Computed values

When (CH₃)₃CNH₂ adsorbed on (0001)-oriented ruthenium after prior adsorption of 1.9 C₅H₅ groups per nm² (1.59 nm² cell) is calculated with rev-vdW-DF2 (remark: this method missed its lab check on clean surfaces), the chemisorption or physisorption energy (negative if bound) is -1.06 eV.

When Ir(CH₂CHCH₂)₃ adsorbed on NH-precovered Ir(211) with 7.7 NH per nm² (1.82 nm² cell) is calculated with rev-vdW-DF2 (remark: this method missed its lab check on clean surfaces), the chemisorption or physisorption energy (negative if bound) is -1.86 eV and the ΔE_ads relative to the clean surface (positive = weaker adsorption) is 3.66 eV.

We ran rev-vdW-DF2 on BH₃ adsorbed on F-precovered Rh(111) with 11.9 F atoms per nm² (1.01 nm² cell) (remark: this method missed its lab check on clean surfaces) and found that its chemisorption or physisorption energy (negative if bound) is -1.10 eV and its ΔE_ads relative to the clean surface (positive = weaker adsorption) is 1.59 eV.

When SiH(NMe2)3 adsorbed on bare GaN(10-10) (coverage 1.01 per nm², intact) is calculated with ωB97M-V//r²SCAN+rVV10 (remark: not checked against measurements; at best metastable, as a reacted form is lower in r2SCAN+rVV10), the E_slab+ads − E_slab − E_ads,free is -2.34 eV.